DFT results

Q: What does DFT (LDA) give for 1T-tantalum diselenide?
A: The ρ is 9.19 g cm⁻³, the energy relative to competing phases is 22 meV per atom and the Fermi-level density of states is 0.47 per eV per atom.
Experiment gives it a density of 8.569 g/cm³ (1T).

Q: What does DFT-r2SCAN give for Sn2Ru4TaY in I4_1/amd?
A: The E_form is -0.5 eV atom⁻¹.

Task: estimate the rVV10 result for In2SbTe4 in R-3m.
Answer: magnetic moment 0.0 μB/atom

Task: estimate the HSE06, on the structure from r2SCAN+U, of the electrons alone, at long wavelengths result for GaFeF5 in C2/m.
Answer: n 1.480 and linear birefringence 0.013

Task: estimate the HSE06 with spin-orbit coupling where it matters result for PbSr3S4 in I4/mmm (carriers: both).
Answer: average electron effective mass 0.21 m_e

Task: estimate the r2SCAN+rVV10 result for ZrSc2As2Se in Immm.
Answer: bulk modulus B 102 GPa

Task: estimate the DFT-r2SCAN result for ThMgAsN in P4/nmm.
Answer: Debye-averaged speed of sound 2.59 km s⁻¹, maximum speed of sound in any direction 5.17 km s⁻¹, min. single-crystal sound speed (all directions) 1.80 km s⁻¹, characteristic acoustic impedance of the polycrystalline material 30.7 MRayl and κ_min (Cahill, 300 K) 0.65 W/mK

Task: estimate the r2SCAN with the gap of HSE06, with independent particles result for NaSbN2 in R3m.
Answer: 193 nm k value of the film 1.40 and index of refraction of the film at 193 nm 3.16